| Formula | Symmetry | Case | Method | Remark | Calculated band-gap energy [eV] | measured |
|---|---|---|---|---|---|---|
| strontium palladium copper germanide SrPdCuGe2 | I-4m2, no. 119 | (100) slab, 6.5 Å film | HSE12 | - | 0.00 | - |
| Y2Ge3N4O3 (100) | P-421m, no. 113 | 11.7 Å film | r2SCAN+D3(BJ) | - | 2.56 | - |
| palladium tin phosphide Pd7SnP2 | Fmmm, no. 69 | - | r²SCAN | - | 0.00 | - |
| LaPtGe2 | Cmcm | (001) surface, 11.0 Å film | HSE06 | - | 0.00 | - |
| niobium cobalt phosphide NbCoP | Pnma, no. 62 | (100) slab, 9.1 Å film | HSEsol | - | 0.00 | - |
| TiRh2 | Pnma | (100) surface, 10.5 Å film | r²SCAN | - | 0.00 | - |
| FeIr3Zn2 intermetallic | Cmmm, no. 65 | (010) slab, 12.7 Å film | HSE06 | - | 0.00 | - |
| potassium silver bromide K2AgBr5 | I4mm, no. 107 | - | B3PW91 | - | 1.08 | - |
| Ta2W3Mo2 | - | (10-11) film, about 11 Å thick (on the ordered crystal's own axes), with Nb for the outermost Ta | HSE06 | - | 0.00 | - |
| RhPd intermetallic | P3m1, no. 156 | (11-20) slab, 8.1 Å film | HSE06 | - | 0.00 | - |
| molybdenum arsenide Mo2As3 | C2/m, no. 12 | - | MS-PBEl | - | 0.00 | - |
| Zn2ZrF8 | C2/m | (110) surface, 11.2 Å film | r²SCAN | - | 5.24 | - |
| iridium bismuth phosphide IrBiP | P21/c, no. 14 | - | HSE06 | - | 0.41 | - |
| SrMg2Ag4 intermetallic | I4/mmm, no. 139 | - | HSE06 | - | 0.00 | - |
| Ga6As4PSb | P1 | - | PBEsol | doubtful: the gap is so narrow that the bands may be crossed or inverted | 0.08 | - |
| W6PtAl | Pm-3 | - | N12-SX | - | 0.00 | - |
| SrTiO3 | R-3 | (11-20) surface, 8.0 Å film | rev-vdW-DF2 | - | 3.55 | SrTiO3 (perovskite): band gap = 3.2 eV (n-type anode, band-gap light photon energy) |
| CaMgGa2Al intermetallic | I-4m2, no. 119 | (100) slab, 8.5 Å film | HSE06 | - | 0.00 | - |
| Ir2ZnGa intermetallic | Cmmm, no. 65 | - | PBEsol | - | 0.00 | - |
| Ba2PN3 (110) | Cmcm, no. 63 | 5.5 Å film | TASK | doubtful: the result may have an error that comes from the set-up or the analysis | 1.89 | - |
| Mo | - | thin (001)-oriented layer, about 8 Å thick, with Fe for the outermost Mo | r²SCAN | - | 0.00 | - |
| titanium gallium antimonide Ti5GaSb2 | I4/mcm, no. 140 | (101) slab, 11.5 Å film | N12 | - | 0.00 | - |
| MgLaYAg intermetallic | P4mm, no. 99 | - | PBEsol | - | 0.00 | - |
| WRu2Zn | Fm-3m | (110) surface, 6.4 Å film | r2SCAN+SOC | - | 0.00 | - |
| Pb4GeTe5 | I4, no. 79 | - | HISS | - | 1.38 | - |
| Sr3Ca5 intermetallic | R-3m, no. 166 | (11-20) slab, 4.0 Å film | HSE06 | - | 0.00 | - |
| barium indium lead phosphide Ba2InPbP | - | thin (010)-oriented layer, about 10 Å thick (on the ordered crystal's own axes), with Ga for the outermost In | HSEsol | - | 0.20 | - |
| cesium rhenium oxide Cs3ReO4 | I-42m, no. 121 | (100) slab, 10.1 Å film | HSE06 | - | 1.80 | - |
| Au3Ag2In | P2/m | - | r²SCAN | - | 0.00 | - |
| Ba2IrCuS4O2 | C2/m | - | r²SCAN | - | 0.00 | - |
| CrGaSe3 | P21/m | - | HSE06 | - | 1.41 | - |
| Fe2PtPd intermetallic | P4/mmm, no. 123 | (110) slab, 7.6 Å film | HISS | - | 0.00 | - |